At the HSE06 level, monoclinic CaHgMo2O8 (P21/c) shows a calculated least direct gap of 4.23 eV and a calculated band gap with spin-orbit coupling of 4.03 eV.

According to r2SCAN-L, orthorhombic TiRh3Al2 (Cmmm) has a calculated band gap of 0.00 eV.

According to r²SCAN, tetragonal WMo4Si3 (I4/mcm) has a shear modulus of 133 GPa and a Young's modulus of 342 GPa.

According to HSE06, hexagonal RbKSe2 (P-62m) has a calculated least direct gap of 2.19 eV and a calculated band gap with spin-orbit coupling of 1.72 eV.

According to HSE06, tetragonal CaAg2O4 (I41/a) has a calculated least direct gap of 2.60 eV.

According to r²SCAN, monoclinic Nb3Mo7 (C2/m) has an energy of formation of -0.10 eV per atom.

According to r2SCAN+rVV10, PdIn2O4 (P21/c) has a density of 7.72 g/cm³ and a cohesive energy of 4.49 eV/atom.

At the HSE06 level, rhombohedral NaYZn(SO4)3 (R3c) shows a calculated least direct gap of 6.63 eV.

According to r2SCAN+rVV10, Cu2Bi3I2 (R-3m) has a net moment of 0.00 μB per atom.

At the r²SCAN level, orthorhombic Ba3CaAl8 (Pmma) shows a volume of 26.1 Å³ per atom.

At the r²SCAN level, monoclinic NaSc6HfTa2C6Cl6(001) (C2/m) shows a surface energy of 0.28 J/m².

According to r²SCAN, hexagonal YNi2 (P6/mmm) has an energy of formation of -0.34 eV per atom.

At the r2SCAN+rVV10 level, trigonal Cs2Cu3Au3S4 (P-3m1) shows a shear modulus of 9 GPa and a Young's modulus of 22 GPa.

At the PBE0 level, triclinic Ba2Sc2(B2O5)(BO3)2 (P-1) shows a net moment of 0.00 μB per atom.

According to r²SCAN, tetragonal Ta8SbSe (P42/mmc) has a calculated band gap of 0.00 eV.

At the r²SCAN level, orthorhombic Ca15Eu(O2)16 (Amm2) (remark: the magnetic order is undecided) shows a net moment of 0.15 μB per atom.

At the r²SCAN level, hexagonal NaNd3SiS7 (P63) shows a shear modulus of 37 GPa and a Young's modulus of 95 GPa.

According to r²SCAN, orthorhombic Ti2Ge3Si (Pmma) has an energy of formation of -0.43 eV per atom.

At the PBEsol level, tetragonal BaHfN2 (P4/nmm) shows a bulk modulus of 114 GPa.

At the r2SCAN+rVV10 level, hexagonal NaBa3PS3Br4 (P63) shows an energy of formation of -1.87 eV per atom.

At the r²SCAN level, triclinic AgScZrTiTe6 (P1) shows a net moment of 0.00 μB per atom.

According to the study of a defect (r2SCAN, against HSE06's band edges), Cd on Ag's site in AgCO2 (P21/c) has a defect's formation energy in mid-gap, under the growth that favours it of 0.59 eV.

At the r²SCAN level, orthorhombic Sr2IrGa (Amm2) shows a bulk modulus of 41 GPa.

According to r²SCAN, rhombohedral MgSiN2 (R-3m) has a net moment of 0.00 μB per atom.

At the r2SCAN+U+rVV10 level, orthorhombic Cu23O12 (P222) (remark: the magnetic order is undecided) shows a net moment of 0.03 μB per atom.

According to r2SCAN+rVV10, trigonal InAl3Te6(01-11) (P32) (remark: may be polar) has a surface energy of 0.54 J/m².

According to r²SCAN, tetragonal Co2Be3Si (P4mm) (remark: the magnetic order is undecided) has a largest atomic moment of 0.63 μB, a magnetisation of 0.13 T, a size of the spin polarisation at Fermi level of 32 % and a lead of parallel spins over the best other order of 0.0 meV per magnetic atom.

At the a hydrogen-like model (on r2SCAN's band mass) level, interstitial H in LiCa6LaTi8O24 (Pm) (remark: a hydrogen-like estimate) shows a defect's donor level, below the conduction-band bottom of 0.00 eV and a defect's deepest level, from the nearer band edge of 0.00 eV.

According to r²SCAN, rhombohedral RuCu (R-3m) has an energy of formation of 0.14 eV per atom.

According to r²SCAN, triclinic PdTi15Sn4O40(010) (P-1) has a surface energy of 1.09 J/m².

At the r²SCAN level, monoclinic Hf6Cd4Tl2N3 (C2/m) shows a density of 12.21 g/cm³, an energy above competing phases of 42 meV/atom, a cohesive energy of 4.86 eV/atom and a states at Fermi level of 0.38 per eV per atom.

According to r²SCAN, hexagonal Ir3Si2 (P-6m2) has a density of 14.02 g/cm³, an energy above competing phases of 498 meV/atom, a cohesive energy of 6.32 eV/atom and a states at Fermi level of 0.66 per eV per atom. In experiments on Ir3Si2 (hexagonal, P63/mmc), the density is 15.22 g/cm³.